DFT results

According to r²SCAN+rVV10, the polar Pca2₁ phase of ZrO2 with 12.5 cat.% Y and compensating vacancies on 3.12% of O sites ((111) thin film under +2% epitaxial strain, equal biaxial, one Zr28Y4O62 SQS supercell, single-domain, Cartesian 1 along the longest lattice vector of the polar cell, 3 along +P with fluorite as the zero of polarization) (remark: not checked against measurements; the polar phase is strongly distorted; a more distorted form of the stress-free polar phase is lower; functionals disagree widely) has a piezoelectric constant e33 of -0.07 C/m2.
At the transition-state theory on optB88-vdW//r²SCAN+rVV10 level, the reaction Si(OH)(OtBu)3 → C12H27O4Si* + H* (by O-H scission; Si(OH)(OtBu)3 = tris(tert-butoxy)(hydroxy)silane) on clean ruthenium (0001) surface (1.01 nm² supercell, gas pressure 10 Pa) (remark: r2SCAN+rVV10 missed its lab check on sticking probabilities; crowded by its periodic images; with estimated vibrations) shows a log10(net TOF / s⁻¹) at 150 °C, without competing reactions of 4.2, a log10(net TOF / s⁻¹) at 250 °C, without competing reactions of 4.2, a log10(net TOF / s⁻¹) at 350 °C, without competing reactions of 4.1 and a log10(net TOF / s⁻¹) at 450 °C, without competing reactions of 4.1.
At the r²SCAN + spin-orbit coupling + Boltzmann transport with a constant mean free path level, Zr2Al4C5 (No. 166) (cell and coordinates from the r²SCAN meta-GGA) (remark: the same calculation in r2SCAN missed its lab check; so anisotropic that a polycrystal's value can lie far from the mean) shows an apparent charge-carrier density from the modulus of the mean Hall constant at 295 K of 0.656 ×10²² cm⁻³ and a μH/λ at 295 K (mean free path λ in nm) of 2.38 cm2/V·s.
According to r²SCAN + T-matrix and Boltzmann transport, the carbon monovacancy (V_C) in β-SiC (q = +2, n_def = 1 × 10²⁰ cm⁻³, no scattering by free carriers) (remark: this method missed its lab check on dopants that give free carriers; the defect's scattering is probably a little low; may not be converged in the phonon mesh; a lower structure may have been missed; this charge state may not be the stable one) has a phononic thermal conductivity kph at 200 K of 342 W/mK, a phononic thermal conductivity kph at 400 K of 180 W/mK and a phononic thermal conductivity kph at 600 K of 128 W/mK.